First-principles data

Q: What does r2SCAN give for VCr2Ge (P42/mmc)?
A: The imaginary part of the interband dielectric function at 3 eV is 22 and the imaginary part of the interband dielectric function at 5 eV is 9.6.

Q: What does r2SCAN+rVV10 give for BaSc2Bi2 (I4/mmm) (remark: metallic, and in good metals electrons carry most of the heat)?
A: The Pugh's ductility index (B/G) is 2.13, the compressional wave velocity is 3.15 km s⁻¹, the transverse sound velocity is 1.69 km s⁻¹, the average acoustic velocity is 1.89 km s⁻¹, the Debye temperature TD is 176 K and the κph,min is 0.36 W/(m·K).

Q: What does r2SCAN give for Y3Mg3Zn2Ga (P-62m)?
A: The bulk elastic modulus is 60 GPa.

Q: What does HSE06 give for Y2ScRhPd2Sn3 (Amm2)?
A: The calculated band-gap energy is 0.00 eV.

Task: estimate the HSE06 result for LuPoBr (Pmmn).
Answer: calculated band-gap energy 1.39 eV

Task: estimate the r2SCAN+rVV10 result for RbCaPuCl6 (P-31c).
Answer: splitting between the top valence band and the next same-spin band 0.00 eV and E_VBM − E_VBM(opposite spin) 2.63 eV

Task: estimate the r2SCAN+U result for FeInCr2O8 (C2/m).
Answer: on-site magnetic moment m_Fe 3.84 μB and on-site magnetic moment m_Cr -0.70 μB

Experiment gives Y2Si2O7 (γ, P21/c) a bulk modulus of 112 GPa (ceramic).
Task: estimate the r2SCAN result for alpha-Y2Si2O7 (P-1).
Answer: bulk elastic modulus 137 GPa